Simulation summary

According to GGA-PBEsol, MgAl3 [Cmmm, orthorhombic] has a density of states within about 0.2 eV of the Fermi energy of 0.376 states/eV per atom, a shear modulus (VRH average) of 34.62 GPa, a VRH Young's modulus of 88.97 GPa, an isotropic Poisson ratio (VRH) of 0.285, a longitudinal wave velocity of the polycrystalline aggregate of 6.793 km/s and a transverse acoustic velocity v_T in polycrystalline form of 3.726 km/s.
At the GGA-PBE level, delta′-Ti2N (+3% biaxial strain in the (001) plane, other dimensions held) shows a density of states within about 0.2 eV of the Fermi energy of 0.501 states/eV per atom, a strain-induced change in total energy of 31.63 meV per atom and a mean in-plane stress σ_∥ (positive = tensile) of 12.36 GPa.